Calculated properties

Calculations on RbTaSBr4 (space group C2) with rVV10 yield a mean electron mass of 1.07 m_e.

With PBEsol, we obtain for NaIH6 (space group No. 166) (remark: doubtful) a mean electron mass of 0.30 m_e.

Calculations on NbLaCa2O6 (space group No. 87) with HLE16 (remark: doubtful) yield a mean electron mass of 6.69 m_e.

Calculations on ordered GaTa0.5Nb0.5O4 (space group No. 3) with r²SCAN (remark: doubtful) yield a mean electron mass of 1.19 m_e.

With HSE06, we obtain for FrCsRhF5 (space group Pmmm) a mean electron mass of 0.73 m_e.

Calculations on ordered AgGaS1.5Te0.5 (space group No. 5) with AM05 yield a mean electron mass of 0.11 m_e.

With optB88-vdW, we obtain for Al2CaSe4 (space group No. 97) (remark: doubtful) a mean electron mass of 0.39 m_e.

With r²SCAN, we obtain for RhRbSe2 (space group No. 160) a mean electron mass of 0.36 m_e.

With r²SCAN, we obtain for InCsS2 (space group No. 140) a mean electron mass of 0.32 m_e.

Calculations on ordered BeCdS1.5Te0.5 (space group No. 160) with PBEsol yield a mean electron mass of 0.20 m_e.

With HSE03, we obtain for AlIrHfMg (space group No. 216) a mean electron mass of 1.14 m_e.

Calculations on CdSr2I6 (space group No. 12) with r²SCAN+rVV10 yield a mean electron mass of 0.41 m_e.